Calculated properties

Task: estimate the r²SCAN+rVV10 result for the band of the O-H stretch of weakly hydrogen-bonded OH bonded to Si (one mode per cell) at the reacting site before the step O-HfCl3* + iPrOH → O-HfCl2(OiPr)* + HCl (earlier: HfCl4 binds at O-H and loses Cl as HCl) on Q³ α-cristobalite SiO<sub>2</sub>(101) surface (4.9 SiOH nm⁻²) (cell covering 1.6 square nanometres).
Answer: mean bond distance of the stretching bonds 0.963 Å, Cartesian interatomic force constant along the bond 49.5 eV/Å² and H···O hydrogen-bond length 2.48 Å